DFT results

## oxygen vacancy with incorporated fluorine near the interface between amorphous HfO$_2$ and the amorphous In$_3$GaZn$_2$O$_8$ beneath it, 1.2 Å into the a-In$_3$GaZn$_2$O$_8$ from interface 1
r²SCAN results
remark: one site in one model; shallow levels aren't counted
q for E$_{VBM}$ ≤ E$_F$ ≤ E$_{CBM}$ in a-In$_3$GaZn$_2$O$_8$: 1 e